{"formula": "amorphous InGaZnO4 (cooled at 3 K/ps)", "case": "O atom (bonded to 1 In, 1 Ga and 2 Zn at 1.82 to 2.32 Å), defect-free, quenched sample 5", "xc": "r2SCAN", "remark": "such values missed their lab check; a learned potential made the glass", "C_Q(¹⁷O) [MHz]": 4.03, "EFG tensor asymmetry": 0.55}